Compound  Symmetry  Case  Method  Remark  Result
CsRbBr2F2  I4mm  -  r2SCAN+D3(BJ)  -  volume 28.3 Å^3/atom
Zr3HfCN3  P4mm  -  DFT (PBEsol)  -  elastic stiffness coefficient c33 579.6 GPa; elastic stiffness coefficient c44 143.1 GPa; ν_VRH 0.230; polycrystalline P-wave velocity 7.509 km/s; transverse elastic wave velocity in the polycrystal 4.447 km/s; Debye temperature (elastic) 641.8 K
Pt2CoIrLa6  R3  neutral Pt_{i}, 30 atoms per supercell, pure elements as reference  r2SCAN meta-GGA  -  formation energy E_f -2.02 eV
YAlO3  Pnma  Ba substituting for Y, 1 in 8  HISS  -  computed widest DOS gap near the Fermi level EF 6.725 eV; computed gap between the highest occupied and lowest unoccupied levels 0.361 eV; net μ_spin per cell 1 μ_B; largest local magnetic moment (spin contribution) 0.340 μ_B
AgCuRu6Ti8  Fmm2  -  SCAN+rVV10  doubtful: it includes the strain energy of another functional's geometry  formation energy per atom -0.66 eV per atom
Zn2CdPbSe4  I-4  -  HSE06 hybrid DFT  -  unit cell dimension a 6.181 Å; lattice parameter c 11.79 Å; density 5.651 g cm⁻³; average nearest-neighbor distance 2.564 Å; closest atom–atom distance 2.479 Å
VTi2ZrN4  F222  -  HSE06 hybrid DFT  doubtful  largest local magnetic moment (spin contribution) 2.154 μ_B
BNbO4  F-43m  (110)-oriented surface, slab thickness = 5.4 Å  HSE06 hybrid DFT  -  computed E_gap 1.50 eV
ordered AgSn0.5Ge0.5SiP3  P1  -  HSE06 hybrid DFT  -  formation energy per atom -0.07 eV per atom
Ca5SbP2  Fmmm  S_{P}, substitution level 1/8  r2SCAN meta-GGA  -  substitution energy -1.23 eV
NiAs-type SnPt  P6_3/mmc  Zr_{Sn}, substitution level 1/16  DFT (PBEsol)  -  electronic DOS in a window of about ±0.4 eV centered on the Fermi energy 0.362 states/eV per atom
Cr2MnAg2S6  C2/m  (010)-oriented surface, slab thickness = 5.1 Å  HISS  doubtful: the result may owe much to the strain of another method's geometry  computed E_gap 0.46 eV
Mo2SSe2Te  Cm  sheet, 2 layers  HISS  doubtful  VBM depth below vacuum 5.89 eV
Cd2BeMgTe4  Cm  -  PET-OMat-S (machine-learned potential)  -  compression modulus 38 GPa
ordered In0.2Ga0.8As0.4Sb0.6  I-4m2  (100)-oriented surface, slab thickness = 6.4 Å  HISS  -  VBM depth below vacuum 5.02 eV
TiScO  P4/nmm  neutral V_{O}, 24 atoms per supercell  r2SCAN meta-GGA  -  average outward breathing displacement of the defect's nearest neighbours 0.012 Å; largest displacement of a host atom 0.037 Å
BaPdSi  P213  (001) surface, 6.6 Å film  r2SCAN meta-GGA  -  average nearest-neighbor distance 2.587 Å; film thickness t from the outermost nuclear positions 5.170 Å; closest atom–atom distance 2.303 Å
GeSiC  Cm  P_{C} (site 1 of 2), substitution level 1/12  DFT (PBEsol)  -  substitution energy -0.17 eV
PtFeHf2Sb2  I-42d  (110)-oriented surface, slab thickness = 6.6 Å  vdW-DF-cx  doubtful: it includes the strain energy of another functional's geometry  surface energy per unit area 1.97 J m-2
SnGa6AgCa2  C222  Ti_{Ca}, substitution level 1/6  r2SCAN meta-GGA  -  electronic DOS in a window of about ±0.4 eV centered on the Fermi energy 0.315 states/eV per atom
CoTiGe  Pnma  (100)-oriented surface, slab thickness = 6.1 Å  r2SCAN meta-GGA  -  surface energy per unit area 2.28 J m-2
Ba3Sb2P  P-62m  Sn substituting for Sb, 8.33% Sn  r2SCAN meta-GGA  -  net μ_spin per cell 1 μ_B; largest local magnetic moment (spin contribution) 0.226 μ_B
H6CdI2C2N2O2  P-1  P substituting for C, 1 in 4  r2SCAN+D3(BJ)  -  net μ_spin per cell 1 μ_B; largest local magnetic moment (spin contribution) 0.235 μ_B
ordered Ge0.25Si0.75  Pmmn  (100)-oriented surface, hydrogen-terminated film, 7.8 Å thick  r2SCAN meta-GGA  -  VBM depth below vacuum 4.81 eV